Computed values

Calculations on a C dangling bond (backed by three Si) (charge -1; 0.2 Å into the 4H-SiC from the interface; nearest its centre are C at 0.0 Å, Si at 1.8 Å and Si at 1.8 Å) in a stack of SiO2 layer on the 4H-SiC(1-100) surface with PBEsol on HSE06 geometries (remark: atoms' shifts narrowly missed their lab check; one small model of the interface) yield a defect-induced initial-state C 1s binding-energy shift averaged over 2 atoms 3.1 Å from the defect center (lower-valued of 2 site types at that distance) of -0.62 eV, a defect-induced initial-state C 1s binding-energy shift averaged over 3 atoms 3.1 Å from the defect center (higher-valued of 2 site types at that distance) of -0.56 eV, a defect-induced initial-state C 1s CLS of a single atom at 3.2 Å from the centre of the defect of -0.58 eV, a defect-induced Si 2p BE shift without final-state effects (mean of 3 atoms 3.5 Å from the defect center) of -0.49 eV and a defect-induced initial-state Si 2p CLS of a single atom at 3.6 Å from the centre of the defect of -0.49 eV.